Crystal, Space group, System, Method, Result
Mg4Te3S, Pmm2, -, "HSE06, of the electrons alone, at long wavelengths", n_max − n_min 0.003; index of refraction 2.175
orthorhombic La₄Rh₃Au, Pmm2, -, "Meep, on r2SCAN", wire-grid PER at 248 nm 24.2 dB; wire grid polarizer transmission (248 nm) 47 %
OsAl3, P42/mnm, -, HSE06, HSE06 BTE lattice thermal conductivity κL in the best-conducting direction at 300 K 12.25 W/(m K)
double perovskite LiNd₂OsO₆, -, -, "r2SCAN+DMFT at 600 K with no U on the anions, paramagnetic, at long wavelengths", DMFT refractive index n in the long-wavelength limit 2.54
orthorhombic GaPSe₂S₂, P222, -, r²SCAN, ΔEf -0.40 eV/atom
Ca2InN, Cmcm, -, PBEsol, shear modulus μ 34 GPa; Young's modulus E 82 GPa
tetragonal Ti₂CuIn, I4/mmm, -, r²SCAN, ΔEf -0.19 eV/atom
orthorhombic NaCu₃O₂, Ibam, "temperature: 300, mass of: Na, mass: 133.0", "Boltzmann equation in the hybrid HSE06, with Na's mass set to 133", "average lattice thermal conductivity at 300 K from the Boltzmann transport equation (HSE06, mass of one element changed) 4.27 W/(m K); largest eigenvalue of the κl tensor at 300 K (Peierls–Boltzmann equation, HSE06, mass of one species rescaled) 4.96 W/(m K); smallest principal value of the HSE06 BTE lattice thermal conductivity tensor at 300 K with the mass of one element artificially altered 3.15 W/(m K); κph along the most conductive direction divided by κph along the least conductive at 300 K (Peierls–Boltzmann equation, HSE06, one element's mass artificially changed) 1.57; directionally averaged lattice thermal conductivity of the isotopically pure crystal at 300 K from the Boltzmann transport equation using HSE06, with an altered atomic mass for one element 4.30 W/(m K); HSE06-BTE average phonon linewidth normalized by frequency at 300 K with mass substitution on one element 1.73 %"